Calculated properties

compound & case & functional & remark & result \\
\hline
β-Si3N4(0001) with 6.0 NH2 and 6.0 NH per nm² & band of the bend of CH bonded to two C (mixed with the C-C stretch of CH bonded to two C; the 2nd highest in wavenumber of 9 such; one mode per cell) at the reacting site after the step N-H* + SiPh(OMe)3 → N-SiPh(OMe)2* + MeOH, 1.5 nm² cell & DFT-PBEsol & not checked against measurements; the product may have lower forms & infrared intensity (per cell, field normal to the surface) 1.3 km/mol \\
bare Mo(110) & band of the scissor of CH2 bonded to C and Ru (mixed with the C-C stretch of CH2 bonded to C and Ru; 2 modes per cell) at the reacting site after the step Ru(dmbd)(CO)3 → Ru(dmbd)(CO)2* + CO* (dmbd = 2,3-dimethylbutadiene), 1.1 nm² cell & DFT-PBEsol & not checked against measurements; the product may have lower forms & infrared intensity (per cell, field normal to the surface) 0.2 km/mol \\
SiO$_{2}$(101) (α-cristobalite, 4.9 single silanols/nm²) & band of the O-H stretch of weakly hydrogen-bonded OH bonded to Si (one mode per cell) at the reacting site after the step O-H* + SiH2I2 → O-SiH2I* + HI, 1.6 nm² cell & DFT-PBEsol & not checked against measurements; the product may have lower forms & infrared intensity (per cell, field normal to the surface) 180 km/mol \\
dimerized Si(100) slab (2×1 reconstruction, one terminal H per dimer atom) & band of the umbrella of CH3 bonded to C (2 modes per cell) at the reacting site after the step Si-H* + Hf(MeCp)2Me(OMe) → Si-Hf(MeCp)2(OMe)* + CH4, 1.2 nm² cell & rev-vdW-DF2 & not checked against measurements; the product may have lower forms & infrared intensity (per cell, field normal to the surface) 0.9 km/mol \\
bare W(110) & band of the symmetric W-O stretch of O bonded to C and two W (mixed with the Mo-C stretch of C bonded to Mo and O; 2 modes per cell) at the reacting site after the step Mo(CO)6 → Mo(CO)5* + CO*, 1.1 nm² cell & r²SCAN+rVV10 & not checked against measurements; the product may have lower forms & infrared intensity (per cell, field normal to the surface) 3.0 km/mol \\
bare Ir(111) & band of the umbrella of CH3 bonded to C (2 modes per cell) at the reacting site before the step ZnEt* → Zn* + Et* (earlier: ZnEt2 dissociates at its bond to Et), 1.0 nm² cell & r²SCAN+rVV10 & not checked against measurements; noisy force constants & infrared intensity (per cell, field normal to the surface) 2.7 km/mol \\
Ru(0001), with a quarter layer of O in hcp hollows (2×2) & band of the C-H stretch of CH3 bonded to Al and Ru (the higher in wavenumber of 2 such; one mode per cell) at the reacting site after the step AlMe3 → AlMe2* + Me*, 1.0 nm² cell & rev-vdW-DF2 & not checked against measurements; the product may have lower forms & infrared intensity (per cell, field normal to the surface) 2.3 km/mol \\
hydroxylated monoclinic ZrO2(-111), with 4.5 bridging OH per nm² & band of the bend of OH bonded to Hf and Zr (mixed with the Hf-O stretch of O bonded to Hf and Zr; bend of OH bonded to Zr; the 2nd highest in wavenumber of 3 such; one mode per cell) at the reacting site after the step O-HfCl3* + H2O → O-HfCl2(OH)* + HCl (earlier: HfCl4 binds at O-H and loses Cl as HCl), 1.3 nm² cell & DFT-PBEsol & not checked against measurements; the product may have lower forms; rough, from few k-points & infrared intensity (per cell, summed over both in-plane directions) 66 km/mol \\
hydroxylated MgO(111) surface (13.1 bridging OH/nm²) & band of the antisymmetric Mg-O stretch of O bonded to Hf and three Mg (one mode per cell) at the reacting site after the step O-H* + Hf(NMe2)4 → O-Hf(NMe2)3* + HNMe2, 0.9 nm² cell & DFT-PBEsol & not checked against measurements; the product may have lower forms; less sure, as it couples to atoms that were held; rough, from few k-points & infrared intensity (per cell, summed over both in-plane directions) 110 km/mol \\
a-InGaZnO$_{4}$ (6.9 OH/nm²) & band of the umbrella of CH3 bonded to Si (2 modes per cell) at the reacting site before the step O-H* + O-SiMe2(NMe2)* → (O)2SiMe2* + HNMe2 (earlier: SiMe2(NMe2)2 binds at O-H and loses NMe2 as HNMe2), 1.2 nm² cell & DFT-PBEsol & not checked against measurements; one small patch, and a learned potential made the glass & infrared intensity (per cell, field normal to the surface) 40 km/mol \\
clean Ge(001)-(2×1) surface & band of the scissor of PH2 bonded to Ge (one mode per cell) at the reacting site after the step PH3(g) → PH2* + H* (at the two atoms of one dimer (bare Ge and bare Ge)), 2.6 nm² cell & DFT-PBEsol & not checked against measurements; the product may have lower forms; rough, from few k-points & infrared intensity (per cell, summed over both in-plane directions) 36 km/mol \\
surface-hydroxylated α-Al$_{2}$O$_{3}$(1$\bar{1}$02) with both non-bridging (4.1 nm⁻²) and bridging (4.1 nm⁻²) OH & band of the O-H stretch of hydrogen-bonded OH bonded to three Al (the 2nd highest in wavenumber of 3 such; one mode per cell) at the reacting site after the step O-H* + SiMe3(NMe2) → O-SiMe3* + HNMe2, 1.2 nm² cell & DFT-PBEsol & not checked against measurements; the product may have lower forms; rough, from few k-points & infrared intensity (per cell, summed over both in-plane directions) 1600 km/mol \\